1. monoclinic Ga2Sr2Ge [C2/m]: r2SCAN nearest neighbours (Ga–Ga) 2.40 Å, nearest neighbours (Ga–Ge) 2.51 Å, nearest neighbours (Sr–Ga) 3.24 Å, nearest neighbours (Sr–Ge) 3.29 Å
2. 4Hc-TaSe2: r2SCAN+rVV10 elastic constant (C11) 166 GPa, elastic constant (C12) 51.5 GPa, elastic constant (C13) 9.4 GPa, elastic constant (C33) 45.0 GPa, elastic constant (C44) 11.3 GPa
3. SmPdSb2 [P4/nmm]: r2SCAN permittivity at 633 nm (ε1) -4.4, permittivity at 633 nm (ε2) 9.8
4. cubic AlZnY2 [Fm-3m]: r2SCAN formation energy -0.43 eV per atom
5. orthorhombic Al4Rh3Mn [Pmmm]: r2SCAN mean Bader basin volume (Mn) 15.4 Å³, mean Bader basin volume (Rh) 22.4 Å³, mean Bader basin volume (Al) 6.0 Å³
6. Na2Cd(SeO4)2·2H2O [P21/c]: r2SCAN hole mass (at 7° from the normal to the ab plane) 1.6 m_e, hole mass (along b) 7.8 m_e, hole mass (at 7° from a) 8.5 m_e
7. Sr2SnGeTe4 [P2/m]: r2SCAN+rVV10 elastic constant (C44) 39.7 GPa, elastic constant (C55) 39.6 GPa, elastic constant (C66) 27.3 GPa, elastic constant (C15) -16.9 GPa, elastic constant (C25) 17.1 GPa, elastic constant (C35) 0.0 GPa
8. rhombohedral AlGePo [R-3m]: r2SCAN+rVV10 volume 29.6 Å³ per atom
9. rhombohedral V6BaSe8 [R-3]: r2SCAN magnetic moment 0.00 μB per atom
10. orthorhombic CuAsF7 [Imma]: r2SCAN mean Bader charge (Cu) 1.48 e, mean Bader charge (As) 3.26 e, mean Bader charge (F) -0.68 e
11. orthorhombic MgCaBaSe3 [Cmcm]: r2SCAN+rVV10 (remark: elastically unstable) elastic constant (C44) -4.1 GPa, elastic constant (C55) 30.1 GPa, elastic constant (C66) 33.8 GPa
12. trigonal Au2Ag [P-3m1]: r2SCAN field gradient Vzz (Ag) 2.34 ×10²¹ V/m², field gradient's asymmetry (Ag) 0.00